Simulation summary

r²SCAN gives Ni at the Sn position in chalcopyrite zinc tin arsenide (1 in 8) (remark: doubtful) a substitution energy E_sub of 1.53 eV. PBEsol gives Cl substituting for F in a sheet of AcFBrI (1 in 9) a substitution energy E_sub of 3.08 eV.